According to r²SCAN, a neutral hafnium vacancy (site 1 of 2) in ZrHf<sub>3</sub>O<sub>8</sub> (P-4m2, #115) (48-atom cell, μ<sub>i</sub> = μ<sub>i</sub>(pure element)) (remark: doubtful: it includes the strain energy of another functional's geometry) has a formation energy of 17.19 eV.

At the RPBE level, a neutral phosphorus vacancy in Al<sub>4</sub>AsSb<sub>2</sub>P (Pm, #6) (32-atom cell, μ<sub>i</sub> = μ<sub>i</sub>(pure element)) (remark: doubtful: it includes the strain energy of another functional's geometry) shows a formation energy of 3.38 eV.

At the PET-OMAD-S+D3(BJ) (machine-learned potential) level, a neutral sulfur vacancy in W<sub>2</sub>SSe<sub>3</sub> (P3m1, #156) (24-atom cell, μ<sub>i</sub> = μ<sub>i</sub>(pure element)) shows a formation energy of 3.98 eV.

At the GGA-PBEsol level, neutral silicon on the germanium site (site 4 of 5) in SnSi<sub>4</sub>Ge<sub>5</sub> (Cm, #8) (30-atom cell, μ<sub>i</sub> = μ<sub>i</sub>(pure element)) (remark: doubtful: it includes the strain energy of another functional's geometry) shows a formation energy of -0.01 eV.